Simulation summary

r2SCAN+rVV10 predicts that VZnO3F in Pca21 has a net magnetization of 0.0 μB per atom.
r2SCAN predicts that GaBe2PN4 in Pmn21 has a net magnetization of 0.0 μB per atom.